r2SCAN+rVV10 gives La₄NiSn₈ (No. 25) (remark: with most of the surface rearranged) an elongation of the equilibrium shape of 1.04, a flatness of the equilibrium shape of 1.002, a share of the equilibrium shape on its main form of face of 34 %, a mean surface energy of the equilibrium shape of 0.99 J/m², a formation energy of a 5 nm particle of -0.528 eV per atom and a sphericity of the equilibrium shape of 0.95.